* HoScS3 (holmium scandium sulfide) (Pnma): DFT (r2SCAN) modulus of rigidity (G) 39 GPa, E 102 GPa
* Cu2CdGeTe3S (Cm): r²SCAN+rVV10 modulus of rigidity (G) 24 GPa, E 63 GPa
* VWReS6 (vanadium tungsten rhenium sulfide) (P6_3/m): r²SCAN+rVV10 modulus of rigidity (G) 33 GPa, E 82 GPa
* TaW8 (I4/mmm): DFT (r2SCAN) modulus of rigidity (G) 149 GPa, E 384 GPa
* Hf3Ti2NbN6 (hafnium titanium niobium nitride) (C2/m): DFT (r2SCAN) modulus of rigidity (G) 174 GPa, E 432 GPa
* L10 MnIr: DFT (r2SCAN) modulus of rigidity (G) 151 GPa, E 370 GPa
* Al16SiAs15 (I-43m): DFT (r2SCAN) modulus of rigidity (G) 35 GPa, E 92 GPa
* intermetallic Ba2Sn (Pnma): r²SCAN+rVV10 modulus of rigidity (G) 12 GPa, E 30 GPa
* Hf3Si2 (hafnium silicide) (P4/mbm): DFT (r2SCAN) modulus of rigidity (G) 105 GPa, E 255 GPa
* Ta3W4GeSi13 (I4mm): r²SCAN+rVV10 modulus of rigidity (G) 186 GPa, E 433 GPa
* BeIr2Se4 (Fd-3m): DFT (r2SCAN) modulus of rigidity (G) 52 GPa, E 132 GPa
* Hf8Tl3PbC4 (R-3m): DFT (r2SCAN) modulus of rigidity (G) 80 GPa, E 201 GPa
* Hf3C2O (P-3m1): DFT (r2SCAN) modulus of rigidity (G) 138 GPa, E 343 GPa
* Ca2CuWO6 (calcium copper tungsten oxide) (P-1): r²SCAN+U modulus of rigidity (G) 64 GPa, E 166 GPa
* TiO2(H): r²SCAN+U modulus of rigidity (G) 42 GPa, E 113 GPa; vs observed: TiO2 (phase not stated): shear modulus 112 GPa (298 K, isotropic average from single-crystal elastic constants), Young's modulus 290 GPa (ceramic)
* TaReP2 (P-6m2): DFT (r2SCAN) modulus of rigidity (G) 118 GPa, E 302 GPa
* Cs3Sc(PO4)2 (P-3m1): DFT (r2SCAN) modulus of rigidity (G) 33 GPa, E 85 GPa
* CaBeGe (calcium beryllium germanide) (P-6m2): DFT (PBEsol) modulus of rigidity (G) 48 GPa, E 115 GPa
* Be2PH (R-3m): r²SCAN+rVV10 modulus of rigidity (G) 58 GPa, E 141 GPa
* La2MgSi2S2 (R-3m): DFT (PBEsol) modulus of rigidity (G) 37 GPa, E 96 GPa
* Ta2V4O9 (P-1): r²SCAN+U modulus of rigidity (G) 72 GPa, E 185 GPa
* Ir3B2 (R-3c): DFT (r2SCAN) modulus of rigidity (G) 77 GPa, E 212 GPa
* ordered Ge0.5Si0.5C (P-4m2): r²SCAN+rVV10 modulus of rigidity (G) 181 GPa, E 422 GPa
* Pb3Sb4O9 (R3): DFT (r2SCAN) modulus of rigidity (G) 10 GPa, E 26 GPa
* ZrTa2S6 (C2/m): r²SCAN+rVV10 modulus of rigidity (G) 32 GPa, E 78 GPa
* RuTa2O6 (ruthenium tantalum oxide) (P4_2/mnm): DFT (r2SCAN) modulus of rigidity (G) 92 GPa, E 244 GPa
* YPtSb (yttrium platinum antimonide) (F-43m): DFT (r2SCAN) modulus of rigidity (G) 53 GPa, E 136 GPa
* AgZn2InTe4 (silver zinc indium telluride) (I-42m): r²SCAN+rVV10 modulus of rigidity (G) 18 GPa, E 49 GPa
* Cs2CuVTe3S (P-1): DFT (r2SCAN) modulus of rigidity (G) 6 GPa, E 17 GPa
* Cu2CmBS4 (P3_121): DFT (r2SCAN) modulus of rigidity (G) 45 GPa, E 116 GPa
* Li3Mn5Ni5Ge5 (lithium manganese nickel germanide) (C2): DFT (r2SCAN) modulus of rigidity (G) 60 GPa, E 153 GPa
* Cs12BaSn5I12 (cesium barium tin iodide) (P3m1): DFT (r2SCAN) modulus of rigidity (G) 5 GPa, E 14 GPa